| formula | system | theory | remark | result |
|---|---|---|---|---|
| HfSeS on Mo0.25W0.75Te2 | - | r2SCAN+rVV10 with HSE06 band edges | unreliable, as it has next to no gap; this method failed a lab check: barrier for holes | valence-band offset (bottom layer minus the top layer) 1.229 eV |
| P in place of Si at the interface of C49-TiSi2(010) on Si(001) | 1.69×10¹⁴ per cm² | HSE06 hybrid DFT | the contact is strongly strained; an idealized interface; the same calculation in r2SCAN failed its lab check | relative energy E$_{rel}$ on an interior Si lattice site (main interface site taken as zero) 1.73 eV; relative energy (Si site in the 3rd Si atomic layer vs. main interface site) 1.15 eV; E(X_Si, first atomic layer of C49-TiSi$_2$) − E(X, main interface site) 0.00 eV; relative energy of a dopant substituting for Si in bulk C49-TiSi$_2$ (main interface site = 0) 1.06 eV |
| VSi$_2$ on top of Si(111), with segregated P | - | r2SCAN meta-GGA | - | specific interfacial energy 1.70 J m-2 |
| In0.3125Ga0.6875P0.5625Sb0.4375/Al0.875Ga0.125As0.625Sb0.375 on In0.4375Al0.5625As(001) | - | HSE06 + SOC | - | conduction-band offset (second layer minus the first layer) 0.242 eV; valence-band offset (first layer minus the second layer) 0.329 eV; theoretical energy gap of the first layer 0.985 eV; theoretical energy gap of the second layer 1.556 eV |
| Al(111) on AlF3(01−12) (rhombohedral trifluoride structure) | - | r2SCAN+rVV10 | - | film–substrate separation 1.78 Å |
| orthorhombic NiSi(001)/monoclinic ScTaO$_4$(010) interface | - | r2SCAN+rVV10 | this method failed a lab check: work of separation | work per unit area to separate the interface into two free surfaces 1.18 J m-2 |
| cubic TmMg(110)/monoclinic NiPS$_3$(001) interface | - | r2SCAN+rVV10 | - | d$_{min}$ (film–substrate) 2.34 Å; interface dipole Δ -1.15 eV |
| Pm-3m BaNbO3(100) on I4/m Ga2Te5(121) | - | r2SCAN+rVV10 | this method failed a lab check: work of separation | work per unit area to separate the interface into two free surfaces 1.20 J m-2 |